O_i defect in amorphous In-Zn oxide, cation ratio In:Zn = 2:1, at a site where it rests at charge 0 as a peroxide ion, with O bonded to In at 2.16 Å, In at 2.36 Å, In at 2.43 Å, In at 2.57 Å, and O bonded to In at 2.20 Å, In at 2.31 Å, Fermi level at the conduction band minimum, against ½O2
functional: DD-PBE0
remark: a learned potential made the glass; not checked against measurements, and a related check on crystals missed; one site in one model; includes a lasting rearrangement of the glass
energy of formation for charge state 0: 0.94 eV

O on hfac-precovered Ir(211) (1.6 hfac nm⁻²), 1.82 nm² cell, hfac: hexafluoroacetylacetonate
functional: rev-vdW-DF2
remark: this method missed its lab check on clean surfaces
formation energy referenced to gas-phase H2O and H2: 0.02 eV

V_Ga near the HfO2/(110)-oriented GaAs interface, 5.0 Å into the GaAs from interface 2, the lower (110) face of GaAs against HfO2, at a site bonded to 4 As, Fermi level at the VBM of GaAs, against α-Ga
functional: HISS
remark: one site in one model; a broken-symmetry spin state; a hybrid's energy for a metal is a doubtful reference; not checked against measurements
formation energy for a defect charge of -1: 4.77 eV

near-interface Mg_Ga in an a-Al2O3/a-InGa3Zn2O8 stack, 0.3 Å into the amorphous InGa3Zn2O8 from interface 1, at a site bonded to 4 O, Fermi level at the VBM of amorphous InGa3Zn2O8, against hcp Mg and α-Ga
functional: HSE06
remark: one site in one model; a hybrid's energy for a metal is a doubtful reference; not checked against measurements
formation energy for a defect charge of 0: 0.56 eV
formation energy for a defect charge of -1: 1.70 eV

interstitial O near the interface of amorphous HfO2 on amorphous InGa3Zn2O8, 4.1 Å into the amorphous HfO2 from interface 2, bonded to 2 Hf + 1 O at charge 0, bonded to 5 Hf at charge -2, Fermi level at the VBM of amorphous InGa3Zn2O8, against O2 molecules
functional: HISS
remark: one site in one model; its depth differs with its charge; not checked against measurements
formation energy for a defect charge of -1: 3.98 eV

In vacancy near the pseudomorphic In0.5Ga0.5As/InP(001) interface, 2.2 Å into the In0.5Ga0.5As from interface 1, at a site bonded to 4 As, Fermi level at the VBM of In0.5Ga0.5As, against tetragonal In
functional: HISS
remark: one site in one model; a hybrid's energy for a metal is a doubtful reference; not checked against measurements
formation energy for a defect charge of -2: 5.24 eV

Al(Me-amd)I adsorbed on Al-terminated NiAl(100), Me-amd: N,N'-dimethylacetamidinate
functional: optB88-vdW//rev-vdW-DF2
remark: the same calculation in rev-vdW-DF2 missed its lab check; some starts fell apart, so it may be short-lived
formation energy referenced to solid Al and gas-phase CH4, NH3, HI and H2: -0.97 eV

CH on Al/Rh-terminated RhAl(110) in the presence of preadsorbed Al(CH3) (5.9 × 10¹⁴ cm⁻²), periodic surface cell of 1.01 square nanometres
functional: RPBE//rev-vdW-DF2
remark: the same calculation in rev-vdW-DF2 missed its lab check on clean surfaces; an adsorbed state may be short-lived
formation energy referenced to gas-phase CH4 and H2: 3.08 eV
adsorption energy penalty vs. the clean surface (positive = weaker binding): 0.90 eV

IrCl adsorbate on the IrAl(110) slab with mixed Al–Ir termination and a pre-existing I adlayer of 3.9 atoms/nm², periodic surface cell of 1.02 square nanometres
functional: rev-vdW-DF2
remark: this method missed its lab check on clean surfaces
formation energy relative to Ir(s), HCl(g) and H2(g): 0.44 eV
adsorption energy penalty vs. the clean surface (positive = weaker binding): 0.30 eV

CHOH on (CH3)3CN/Mo(321) at a precoverage of 3.0 (CH3)3CN/nm², periodic surface cell of 1.67 square nanometres
functional: optB88-vdW//rev-vdW-DF2
remark: the same calculation in rev-vdW-DF2 missed its lab check on clean surfaces; the layer rearranges into a lower form than its reference; the search may have missed a lower arrangement of the layer
formation energy (gas-phase references: CH4, H2O, H2): 1.23 eV

interstitial fluorine in amorphous indium gallium zinc oxide (In:Ga:Zn = 2:3:1), site where it relaxes to a fluoride ion in charge state -1, F coordinated to two Ga atoms at 1.99 and 1.99 Å, EF at the CBM, relative to ½F2
functional: HSE06 (relaxed in HSE06)
remark: a learned potential made the glass; not checked against measurements; one site in one model; may include the glass's own relaxation
energy of formation for charge state -1: -3.16 eV

interstitial Cl in amorphous InGaZnO4 (cooling rate of 3 × 10¹² K/s), at a site where it rests at charge -1 as a chloride ion, with Cl bonded to Ga at 2.43 Å, In at 2.60 Å, Zn at 2.71 Å, Fermi level at the conduction band minimum, against ½Cl2
functional: HISS
remark: a learned potential made the glass; not checked against measurements; one site in one model; includes a lasting rearrangement of the glass
energy of formation for charge state -1: -1.32 eV

near-interfacial O_i defect in an a-ZrO2/a-Al2O3 stack, 0.2 Å into the amorphous Al2O3 from interface 2, bonded to 1 Al + 1 O + 2 Zr at charge 0, bonded to 1 Al + 2 Zr at charge -2, Fermi level at the VBM of amorphous ZrO2, against O2 molecules
functional: HSE06
remark: one site in one model; not converged with the cell's size; not checked against measurements
formation energy for a defect charge of -2: 4.92 eV

Cu(hfac) adsorbed on Al/Cu-terminated η2-CuAl(001) (axes b < c < a), hfac: hexafluoroacetylacetonate
functional: r2SCAN+rVV10//rev-vdW-DF2
remark: the same calculation in rev-vdW-DF2 missed its lab check
formation energy referenced to solid Cu and gas-phase H2O, CH4, HF and H2: 7.76 eV

CCO adsorbed on Rh(100)
functional: RPBE//rev-vdW-DF2
remark: the same calculation in rev-vdW-DF2 missed its lab check
formation energy (gas-phase references: CH4, H2O, H2): 3.06 eV

CH3N(CH2)CH2CH2N(CH3)CH3 adsorbate on the CoAl(110) slab with mixed Al–Co termination and a pre-existing I adlayer of 2.2 atoms/nm², periodic surface cell of 0.91 square nanometres
functional: optB88-vdW//rev-vdW-DF2
remark: the same calculation in rev-vdW-DF2 missed its lab check on clean surfaces
formation energy (gas-phase references: CH4, NH3, H2): 4.61 eV
adsorption energy penalty vs. the clean surface (positive = weaker binding): -0.10 eV

near-interface N_O in an a-SiO2/a-InGaZnO4 stack, 0.8 Å into the amorphous InGaZnO4 from interface 1, at a site bonded to 1 Ga + 1 In + 1 Si, Fermi level at the VBM of amorphous InGaZnO4, against N2 molecules and O2 molecules
functional: HSE06
remark: one site in one model; includes a wider rearrangement of the stack; not converged with the cell's size; an unsure charge correction; not checked against measurements
formation energy for a defect charge of +5: -6.64 eV
formation energy for a defect charge of +4: -3.64 eV

Ir(C2H4)2Cp adsorbed on Si-terminated IrSi(011) (axes b < a < c)
functional: rev-vdW-DF2
remark: this method missed its lab check
formation energy (against Ir(C2H4)2Cp(g)): -1.80 eV

SiH3SiHSiH3 adsorbed on Co-precovered (5.4 nm⁻²) Si-terminated CoSi2(111), periodic surface cell of 1.12 square nanometres
functional: r2SCAN+rVV10//rev-vdW-DF2
remark: the same calculation in rev-vdW-DF2 missed its lab check on clean surfaces; may include the slab's own magnetism; an adsorbed state may be short-lived
formation energy referenced to gas-phase SiH4 and H2: -3.62 eV

interstitial-type H defect near the interface of a monoclinic ZrO2(001) layer on non-crystalline SiO2, 6.3 Å from interface 1 on the amorphous SiO2 side, Fermi level at the monoclinic ZrO2 VBM, H2 molecules as reference, 1 O neighbours (q = +1), 1 Si neighbours (q = -1)
functional: r2SCAN
remark: one site in one model; its depth differs with its charge; not checked against measurements
formation energy for a defect charge of +1: -1.51 eV

adsorbed WO on tetragonal WSi2(112) (Si termination, Si precoverage 16.9 nm⁻²), periodic surface cell of 1.24 square nanometres
functional: r2SCAN+rVV10//rev-vdW-DF2
remark: the same calculation in rev-vdW-DF2 missed its lab check on clean surfaces; the surface itself rearranges; the layer rearranges into a lower form than its reference
formation energy relative to W(s), H2O(g) and H2(g): -0.09 eV
adsorption energy penalty vs. the clean surface (positive = weaker binding): 0.28 eV

interstitial H near the interface of amorphous Al2O3 on amorphous Si3N4, 3.8 Å into the amorphous Si3N4 from interface 2, bonded to 1 N at charge +1, bonded to 1 Si at charge -1, Fermi level at the VBM of amorphous Si3N4, against H2 molecules
functional: HISS
remark: one site in one model; not checked against measurements
formation energy for a defect charge of +1: -2.60 eV

RuO(CH2CHCHCH2) on the (10-15) surface of ruthenium precovered with 8.9 oxygen atoms per nm², periodic surface cell of 1.35 square nanometres
functional: RPBE//rev-vdW-DF2
remark: the same calculation in rev-vdW-DF2 missed its lab check on clean surfaces; the layer rearranges into a higher form than its reference, and a lower one may exist; the search may have missed a lower arrangement of the layer
formation energy referenced to solid Ru and gas-phase CH4, H2O and H2: 6.26 eV

SiH2CH3/C54-TiSi2(111) (Si termination, Ti precoverage 17.6 nm⁻²), periodic surface cell of 1.36 square nanometres
functional: rev-vdW-DF2
remark: this method missed its lab check on clean surfaces; the program warned about an electronic state; an adsorbed state may be short-lived
formation energy (gas-phase references: CH4, SiH4, H2): -1.83 eV
adsorption energy penalty vs. the clean surface (positive = weaker binding): -1.54 eV